rev-vdW-DF2//r²SCAN+rVV10 run on (2×1)-reconstructed Ge(100) surface with one SH/H pair on every dimer and all SH on the same side of the row, etch step (*Ge)2(*GeH)Ge(SH) + HBr(g) → (*Ge)2(*GeH)GeBr + H2S(g) (HBr replacing SH), at the Ge that starts bonded to S at 2.27, Ge at 2.45, Ge at 2.46 and Ge at 2.51 Å, whose 2.27 Å bond breaks, 1.28 nm² cell (remark: r2SCAN+rVV10 missed its lab check on barriers) finished: activation barrier relative to the adsorbed reactants = 0.52 eV, transition-state energy relative to the separated reactants = 0.13 eV, reverse activation energy relative to the adsorbed products = 0.69 eV
rev-vdW-DF2 run on RuO4 adsorbate on RuSi(110) in the CsCl structure, terminated by both Ru and Si, carrying 6.2 preadsorbed Cl per nm², 0.97 nm² cell (remark: the surface itself rearranges; the layer rearranges into a higher form than its reference, and a lower one may exist; the search may have missed a lower arrangement of the layer) finished: shortest Ru-Si distance (adsorbate Ru, surface Si) = 2.26 Å, shortest bond from adsorbate Ru to surface Ru = 2.61 Å, shortest O-Si distance (adsorbate O, surface Si) = 1.68 Å, shortest O-Ru distance (adsorbate O, surface Ru) = 2.13 Å, longest Ru-O bond length in the adsorbate = 2.16 Å